LC-ωPBE run on •Si≡(Ge,O,Si) dangling bond near the interface of the HfO2/SiO2/Si0.5Ge0.5(001) stack with the Si0.5Ge0.5 strained to Si, 0.7 Å into the Si0.5Ge0.5 from interface 1, the upper (001) face of Si0.5Ge0.5 against SiO2, total charge 0, reaction: Si• + H2 → Si-H + H (remark: one path at one site in one model; the released atom ends up bonded, not free; the same calculation in HSE06 missed its lab check) finished: IS energy referenced to the separated reactants, neutral dangling bond and gas-phase H2 = 0.14 eV, energy at the top of the minimum-energy path relative to the unreacted neutral dangling bond and isolated H2 = 1.33 eV, FS energy referenced to the separated reactants, neutral dangling bond and gas-phase H2 = 0.31 eV, reaction energy from isolated reactants to isolated products = 0.87 eV
HISS run on silicon dangling bond with three oxygen back bonds near the interface between SiO2 and Si(110) (model 2), 3.5 Å into the amorphous SiO2 from interface 1, total charge 0, reaction: Si• + H2 → Si-H + H (remark: one path at one site in one model; the same calculation in HSE06 missed its lab check) finished: IS energy referenced to the separated reactants, neutral dangling bond and gas-phase H2 = 0.10 eV, energy at the top of the minimum-energy path relative to the unreacted neutral dangling bond and isolated H2 = 0.73 eV, FS energy referenced to the separated reactants, neutral dangling bond and gas-phase H2 = 0.39 eV, reaction energy from isolated reactants to isolated products = 0.33 eV
LC-ωPBE run on C DB with three Si nearest neighbours near the interface of SiO2/4H-SiC, polar faces, 0.8 Å into the 4H-SiC from interface 2, the C face, (000-1), of 4H-SiC against SiO2, total charge 0, reaction: C• + H2 → C-H + H (remark: one path at one site in one model; the H2 is bound to the site; the released atom ends up bonded, not free; the same calculation in HSE06 missed its lab check) finished: IS energy referenced to the separated reactants, neutral dangling bond and gas-phase H2 = 1.19 eV, FS energy referenced to the separated reactants, neutral dangling bond and gas-phase H2 = 0.07 eV, reaction energy from isolated reactants to isolated products = 0.09 eV
RPBE run on N DB with three Ga back bonds near the SiO2/GaN interfaces on the polar faces, 0.8 Å into the GaN from interface 2, the N face, (000-1), of GaN against SiO2, total charge 0, reaction: N• + H2 → N-H + H (remark: one path at one site in one model; not checked against measurements) finished: IS energy referenced to the separated reactants, neutral dangling bond and gas-phase H2 = 0.09 eV, FS energy referenced to the separated reactants, neutral dangling bond and gas-phase H2 = -0.09 eV, reaction energy from isolated reactants to isolated products = -0.15 eV
HISS run on N dangling bond (backed by two Ga and one Al) near the interface of Si3N4 on the polar faces of Al0.25Ga0.75N, 0.8 Å into the Al0.25Ga0.75N from interface 2, the N face, (000-1), of Al0.25Ga0.75N against Si3N4, total charge 0, reaction: N• + H2 → N-H + H (remark: one path at one site in one model; the released atom ends up bonded, not free; not checked against measurements) finished: IS energy referenced to the separated reactants, neutral dangling bond and gas-phase H2 = 0.13 eV, FS energy referenced to the separated reactants, neutral dangling bond and gas-phase H2 = -0.34 eV, reaction energy from isolated reactants to isolated products = -0.37 eV
LC-ωPBE run on near-interface N dangling bond back-bonded to two Si for Si3N4 on polar GaN faces, 5.2 Å into the amorphous Si3N4 from interface 1, the Ga face, (0001), of GaN against Si3N4, total charge 0, reaction: N• + H2 → N-H + H (remark: one path at one site in one model; not checked against measurements) finished: IS energy referenced to the separated reactants, neutral dangling bond and gas-phase H2 = 0.45 eV, energy at the top of the minimum-energy path relative to the unreacted neutral dangling bond and isolated H2 = 1.14 eV, FS energy referenced to the separated reactants, neutral dangling bond and gas-phase H2 = 0.12 eV, reaction energy from isolated reactants to isolated products = -0.06 eV
HISS run on germanium dangling bond with two Si back-bonds and one Ge back-bond near the SiO2/Si0.5Ge0.5(001) interface, Si0.5Ge0.5 relaxed, 0.5 Å into the Si0.5Ge0.5 from interface 2, total charge 0, reaction: Ge• + H2 → Ge-H + H (remark: one path at one site in one model; the released atom ends up bonded, not free; the reactants have a lower arrangement; the same calculation in HSE06 missed its lab check) finished: IS energy referenced to the separated reactants, neutral dangling bond and gas-phase H2 = 0.75 eV
HSE06 run on a Ga dangling bond (backed by two As and one O) near the interface of Al2O3 on cation-terminated In0.5Ga0.5As(001), 0.5 Å into the In0.5Ga0.5As from interface 1, the upper cation-terminated (001) face of In0.5Ga0.5As against Al2O3, total charge 0, reaction: Ga• + H2 → Ga-H + H (remark: one path at one site in one model; the released atom ends up bonded, not free; not checked against measurements) finished: IS energy referenced to the separated reactants, neutral dangling bond and gas-phase H2 = 0.05 eV, energy at the top of the minimum-energy path relative to the unreacted neutral dangling bond and isolated H2 = 0.98 eV, reaction energy from isolated reactants to isolated products = 1.47 eV